Within PBEsol, InAlNSb (space group P3m1) (remark: doubtful) is found to have a ⟨v$_F$⟩ of 4.003 10⁵ m/s.
AlSi$_3$ (space group P$\bar{6}$m2) was studied in PBE (remark: doubtful), where its ⟨v$_F$⟩ equals 12.36 10⁵ m/s.